HSE06 hybrid DFT predicts that orthorhombic O₅V₂ [Ama2, No. 40] has a calculated energy gap of 2.65 eV. In experiments on O5V2 (Pmmn), the band gap is 2.3 eV.
r2SCAN meta-GGA gives orthorhombic Ge₆Pt₁₁ [Imm2, No. 44] a calculated energy gap of 0.00 eV.
r²SCAN+rVV10 gives SiB39P40 [P-4] a calculated energy gap of 0.00 eV.
r²SCAN+rVV10 gives monoclinic ordered Ba₀.₅Sr₀.₅SnS₂ [Pc, No. 7] a calculated energy gap of 1.77 eV.
r2SCAN meta-GGA gives tetragonal Ga₂Pt₅Si₈ [I4/m, No. 87] a calculated energy gap of 0.00 eV.
r²SCANh gives Cu15PdGa16Se16S15I [P1] a calculated energy gap of 1.44 eV.
HSE06 hybrid DFT gives Ca9In10Si12O48 [F222] a calculated energy gap of 4.41 eV.
r²SCANh predicts that Li2MnTiO4 [P4122] has a calculated energy gap of 2.62 eV.
r²SCANh gives LiSrAs [Pnma] a calculated energy gap of 1.94 eV.
HSE06 hybrid DFT predicts that triclinic Al₇In₅S₁₈ [P1, No. 1] has a calculated energy gap of 3.50 eV.
HSE06 hybrid DFT gives CaGa2As2 [R-3m] a calculated energy gap of 0.41 eV.
an optimally tuned hybrid with spin-orbit coupling gives monoclinic BCsP₄Si₃ [P2₁/m, No. 11] a calculated energy gap of 2.36 eV.
HSE06 hybrid DFT gives monoclinic GeHgNa₂O₄ [Pc, No. 7] a calculated energy gap of 2.88 eV.
HSE06 hybrid DFT gives orthorhombic CaNO₃SiY [Pnma, No. 62] a calculated energy gap of 3.74 eV.
evGW0 gives LaHfTaO6 [P212121] a calculated energy gap of 6.67 eV.
GW (G0W0@r²SCAN) gives orthorhombic AlBa₂BiS₅ [Pnma, No. 62] (start: r²SCAN) a calculated energy gap of 3.84 eV.
r²SCAN+rVV10 gives NaAgF4 [I4/mcm] a calculated energy gap of 1.77 eV.
an optimally tuned hybrid with spin-orbit coupling gives orthorhombic Mo₃O₁₂Sc₂ [Pbcn, No. 60] a calculated energy gap of 6.21 eV.
HSE06 hybrid DFT gives LiMg4Cd2AlTe8 [I-4m2] a calculated energy gap of 1.99 eV.
HSE06 hybrid DFT predicts that trigonal As₇Ga₅O₂₅ [P3, No. 143] has a calculated energy gap of 4.47 eV.
HSE06 hybrid DFT gives orthorhombic Cs₂S₄SnZn [Fddd, No. 70] a calculated energy gap of 3.61 eV.
r2SCAN meta-GGA gives hexagonal Ru₈C₈H [P6̄m2, No. 187] (treated as non-magnetic) a calculated energy gap of 0.00 eV.
HSE06 hybrid DFT gives tetragonal Cl₈InNa₇ [P4/mmm, No. 123] a calculated energy gap of 3.16 eV.
r2SCAN meta-GGA predicts that orthorhombic Cu₈Ni₅Te₂ [Amm2, No. 38] has a calculated energy gap of 0.00 eV.
HSE06 hybrid DFT gives orthorhombic B₂Ge₂O₈Sr [Pnma, No. 62] a calculated energy gap of 5.94 eV.
HSE06 hybrid DFT predicts that rhombohedral In₂Mg₂Se₅ [R3m, No. 160] has a calculated energy gap of 0.80 eV.
HSE06 hybrid DFT gives orthorhombic AgFeSe₂ [Ibam, No. 72] a calculated energy gap of 1.76 eV. Experimentally, AgFeSe2 (phase not stated) has a band gap of 0.3 eV.
HSE06 hybrid DFT gives monoclinic Ga₄NbO₈ [C2/m, No. 12] a calculated energy gap of 1.47 eV.
HSE06 hybrid DFT gives monoclinic MoO₈RbVZn₂ [P2₁/c, No. 14] a calculated energy gap of 4.38 eV.
G0W0 with spin-orbit coupling predicts that rhombohedral I₂Mg₃Te₂ [R3̄m, No. 166] has a calculated energy gap of 2.43 eV.
HSE06 hybrid DFT gives hexagonal BaO₉PbSi₃ [P6̄c2, No. 188] a calculated energy gap of 4.21 eV.
HSE06 hybrid DFT predicts that VO2F·H2O [Pc] has a calculated energy gap of 3.70 eV.